Computed values

Calculations on Ba3Mg2Bi4 (C2/m) with r²SCAN+rVV10 shifted to the HSE06 gap yield a refractive index extrapolated to infinite wavelength of 5.33, an electronic contribution to the dielectric constant of 28.4, a 589 nm refractive index of 3.61, a zero-frequency electronic birefringence Δn(0) of 2.025, a birefringence at 589 nm of 0.647 and an optical absorption edge at 1 μm⁻¹ (direct transitions only) of 0.34 eV.

Calculations on Rb2HgB9Se9 (P-1, no. 2) with r²SCAN yield an electron m* at 9° relative to [1−11] of 0.63 m0, an electron m* at 12° relative to [10−1] of 0.77 m0 and a me* at 19° from the (010) plane normal of 0.99 m0.

With r²SCAN, we obtain for Nb6VCr (I4/mmm, no. 139) an intensity reflection coefficient at 450 nm of 57 %, an intensity reflection coefficient at 550 nm of 62 %, an intensity reflection coefficient at 633 nm of 61 % and an intensity reflection coefficient at 650 nm of 61 %.

Calculations on NH4PO2N2H4 (P21/c, no. 14) with r²SCAN+rVV10 yield a phosphorus 3p occupation number per atom of 1.2, a mean energy of the filled phosphorus 3p states measured from the valence band edge of -5.39 eV, an oxygen 2p occupation number per atom of 5.0, a mean energy of the filled oxygen 2p states measured from the valence band edge of -2.40 eV, a nitrogen 2p occupation number per atom of 4.4 and a mean energy of the filled nitrogen 2p states measured from the valence band edge of -4.97 eV.

With r²SCAN, we obtain for PbLaPaO2 (I4mm) an electronic density of states at the Fermi level N(EF) of 0.72 per eV per atom.

With r²SCAN, we obtain for Al4C2SeS (I-4, no. 82) an energy separation between the two highest valence bands of 0.00 eV.

With r²SCAN, we obtain for TiMnRuGa (F-43m, no. 216) a net magnetization of 0.00 μB per atom.

Calculations on AgPb2HCl6 (P21/c, no. 14) with r²SCAN+rVV10 yield a minimum hydrogen–chlorine bond distance d_min of 1.55 Å, a minimum silver–chlorine bond distance d_min of 2.62 Å and a minimum lead–chlorine bond distance d_min of 2.81 Å.